Fe2PdNi (I4/mmm), (100) surface, 9.0 Å film
functional: DFT-r2SCAN
net spin moment: 1.80 μB per atom

Ga4In4Mg (I4/mmm), (001) surface, t_film = 4.7 Å
functional: DFT-PBEsol
specific surface energy: 0.55 J m⁻²

C5Ta2VW2 (I4/mmm), (110) surface, t_film = 8.7 Å
functional: DFT-HSE06
workfunction: 3.92 eV

NiRh4Zn (C2/m)
functional: DFT-PBEsol
formation energy: -0.06 eV atom⁻¹

CoCuRu, (10-10) film, ≈9 Å thick, Cu → Ni substitution at the outermost Cu sites
functional: DFT-r2SCAN
remark: doubtful
workfunction: 4.64 eV

Co4Ni (I4/m), (110) surface, t_film = 7.7 Å
functional: DFT-PBEsol
mean density of states in a window of roughly ±0.2 eV centred on EF: 1.149 states/eV per atom
spin polarization near the Fermi level: -68.38 %
largest single-site spin moment (m_max): 1.913 Bohr magnetons

InPdTi6 (Pm-3), Pd-site Pt, 1 out of 4
functional: r2SCAN-L
mean density of states in a window of roughly ±0.4 eV centred on EF: 1.278 states/eV per atom

WZn3Zr4 (P4/mmm), Zn-site Al (next to 1 W, 5 Zn and 8 Zr), 1 out of 12
functional: HISS
mean density of states in a window of roughly ±0.4 eV centred on EF: 0.494 states/eV per atom

N2Ti4Zn (Cmcm), neutral N-site vacancy, supercell of 42 atoms
functional: DFT (LDA)
mean density of states in a window of roughly ±0.4 eV centred on EF: 0.541 states/eV per atom

BaHfO6SrZr (P2_1)
functional: DFT-PBEsol
a: 5.846 Å
b-axis lattice constant: 5.840 Å
c lattice constant: 8.229 Å

Mg2ScSn3 (Cmmm), (100) surface, 9.0 Å film
functional: DFT-PBEsol
workfunction: 3.90 eV

Bi4MgSr2Zn (I-4m2), (100) surface, t_film = 11.4 Å
functional: DFT-HSE06
calculated band gap: 0.00 eV